Simulation summary

trigonal Mo3Hf3C2N4 [P3m1], -0.75% isotropic strain within the (11-20) plane
functional: revPBE
N(E) within ~0.4 eV of E_F: 0.398 states/eV per atom